First-principles data

| crystal | symmetry | system | theory | N(E) within ~0.4 eV of EF [states/eV per atom] |
|---|---|---|---|---|
| NbWTe₄ | P3̄m1 | indium at the tungsten position, 1 in 6 | hybrid DFT (HSE06) | 0.527 |